ScNb2Rh9 in P4/mmm, neutral Nb-on-Sc antisite, 48 atoms per supercell by DFT (PBEsol) -> D(E) averaged from about 0.4 eV below to about 0.4 eV above EF 0.741 states/eV per atom
B20 NiSi in P213 by HSE12 -> D(E) averaged from about 0.4 eV below to about 0.4 eV above EF 0.223 states/eV per atom
GaAl2C in P63/mmc, substitutional Si impurity at the Ga site, doped with 25% silicon by r2SCAN+D4 -> D(E) averaged from about 0.4 eV below to about 0.4 eV above EF 0.196 states/eV per atom
MnCoB2 in Pmc21, substitutional Cr impurity at the Mn site, doped with 25% chromium by DFT-LDA -> D(E) averaged from about 0.4 eV below to about 0.4 eV above EF 0.969 states/eV per atom, total spin moment ms of the cell 0.001 Bohr magnetons, max. atomic spin moment ms 0.000 Bohr magnetons